First-principles data

formula	space group	functional	remark	B_0 [GPa]
Mn2NiRhSe8	C2/m, #12	r²SCAN+rVV10	not the ground state	48
ZrTiSn	P4/nmm	PBEsol	-	118
ordered Hg0.5Zn0.25Cd0.25S	Cm, #8	PET-OMat-S (machine-learned potential)	-	54
AsS5Sc4Y2	P1, #1	PET-MAD-S 1.6 (machine-learned potential)	-	92
Cr2Rh5	C2/c	MACE-MPA-0 (machine-learned potential)	-	230
ordered Mg0.75Hg0.25Te0.5Se0.5	Cmm2, #35	WC	-	43
LiLuS2	I41/amd, #141	r2SCAN	-	64
N7Nb2Ta5	P-6m2, #187	PET-OMAD-S (machine-learned potential)	-	309
O8ScSi2Ta	I-4m2, #119	SevenNet-0+D3(BJ) (machine-learned potential)	-	221
CaGaIr2Y	Imm2, #44	PET-OMAD-S (machine-learned potential)	-	112
delafossite AgInO2	R-3m	r2SCAN	-	127
Hf2N4Sc3	C2/m, #12	PET-OMAD-S (machine-learned potential)	-	181
N2TaY	R-3m, #166	PBEsol	-	257
AlGa2In2P3S3	Pmm2, #25	PET-MAD-S 1.6 (machine-learned potential)	-	49
TiAlMo12	P2/m	EAM (force field)	-	211
CCuHf3	Cmcm, #63	PET-OMAD-S (machine-learned potential)	-	138